DFT results

crystal  space group  case  functional  result
Hf4CN3  I4/mmm  at 16 GPa  DFT-r2SCAN  mean density of states in a window of roughly ±0.2 eV centred on E_F 0.234 states/eV per atom
MgScGaO4  R3m  +1.5% biaxial strain in the (0001) plane  mBJ  hole conductivity effective mass (directional harmonic mean) 1.678 m_0